## Ir(111) with a quarter monolayer of O adsorbed at fcc hollows in a (2×2) pattern, B atom (bonded to 3 F, and to O of the surface) of intact adsorbed BF3, areal coverage of 0.98 per square nanometer
r2SCAN ΔSCF on r2SCAN+rVV10 geometries results
remark: not checked against measurements; a bond of the surface opens
core-level B 1s binding-energy shift (relative to B bonded to 3 F in gaseous BF3, after adding the adsorbate-free surface's work function): -4.80 eV
initial-state part of the B 1s shift (relative to B bonded to 3 F in gaseous BF3, after adding the adsorbate-free surface's work function): -1.29 eV
final-state (screening) part of the B 1s shift (relative to B bonded to 3 F in gaseous BF3, after adding the adsorbate-free surface's work function): -3.51 eV

## Si2N2O in Cmc2_1, F–B complex (F_O–B_Si), charge 0, atom: B with 3 N at 1.48 to 1.49 Å, part of the defect
r2SCAN ΔSCF results
remark: such values missed their lab check, which had only other elements
core-level B 1s binding-energy shift (relative to B on Si's site at charge -1): 0.29 eV
initial-state part of the B 1s shift (relative to B on Si's site at charge -1): 0.45 eV
final-state (screening) part of the B 1s shift (relative to B on Si's site at charge -1): -0.16 eV

## β-Si3N4, O–B complex (O_i–B_Si), charge -1, atom: B with 4 N at 1.57 to 1.65 Å, part of the defect
PBEsol ΔSCF on r2SCAN geometries results
remark: such values missed their lab check, which had only other elements
core-level B 1s binding-energy shift (relative to B on Si's site at charge -1): 0.01 eV

## Si(100)-(2×1) with one OH and one H coadsorbed on each dimer in a non-alternating arrangement along the row, B atom (bonded to 3 H, and to O of the surface) of intact adsorbed BH3, areal coverage of 0.85 per square nanometer
PBEsol ΔSCF on r2SCAN+rVV10 geometries results
remark: not checked against measurements
core-level B 1s binding-energy shift (relative to B bonded to 3 H in gaseous BH3): -4.56 eV

## amorphous SiO2 with 4.1 OH per nm², B atom (bonded to 3 Cl, and to O of the surface) of intact adsorbed BCl3, coverage 0.69 per nm²
HSE06 ΔSCF on r2SCAN+rVV10 geometries results
remark: not checked against measurements; one small patch, and a learned potential made the glass; the surface is metastable, as it has a lower form
core-level B 1s binding-energy shift (relative to B bonded to 3 Cl in gaseous BCl3): -0.94 eV

## 4H-SiC, B interstitial (B_i), 4H polytype, charge +3, atom: B with 4 C at 1.74 Å and 6 Si at 2.30 to 2.31 Å, part of the defect
PBEsol ΔSCF on r2SCAN geometries results
remark: such values missed their lab check, which had only other elements
core-level B 1s binding-energy shift (relative to B on Si's site at charge -1): 4.53 eV

## Ru(0001) (clean surface), B atom (in BCl2; bonded to 2 Cl, and to 3 Ru of the surface) of reacted BCl3 (split into BCl2 (on Ru) and Cl (on Ru)), areal coverage of 0.99 per square nanometer
RPBE ΔSCF on r2SCAN+rVV10 geometries results
remark: not checked against measurements; other products may be lower
core-level B 1s binding-energy shift (relative to B bonded to 3 Cl in gaseous BCl3, after adding the adsorbate-free surface's work function): -4.75 eV

## h-BN in P6_3/mmc, vacancy–O complex (V_B–O_N), at the measured lattice, charge -2, atom: B with 1 O at 1.37 Å and 2 N at 1.45 Å, 1.4 Å from the defect
r2SCAN ΔSCF results
remark: such values missed their lab check, which had only other elements
core-level B 1s binding-energy shift (relative to the perfect crystal): -0.58 eV
initial-state part of the B 1s shift (relative to the perfect crystal): -0.76 eV
final-state (screening) part of the B 1s shift (relative to the perfect crystal): 0.18 eV

## AlN, vacancy–B complex (V_Al–B_Al), charge -3, atom: B with 4 N at 1.50 to 1.76 Å, part of the defect
r2SCAN ΔSCF results
remark: such values missed their lab check, which had only other elements
core-level B 1s binding-energy shift (relative to B on Al's site at charge 0): -1.77 eV
initial-state part of the B 1s shift (relative to B on Al's site at charge 0): -1.80 eV
final-state (screening) part of the B 1s shift (relative to B on Al's site at charge 0): 0.03 eV

## Cu(111) (clean surface), B atom (bonded to 3 Br, and to 3 Cu of the surface) of intact adsorbed BBr3, areal coverage of 1.14 per square nanometer
PBEsol ΔSCF on r2SCAN+rVV10 geometries results
remark: not checked against measurements; at best metastable, as a reacted form is lower
core-level B 1s binding-energy shift (relative to B bonded to 3 Br in gaseous BBr3, after adding the adsorbate-free surface's work function): -2.81 eV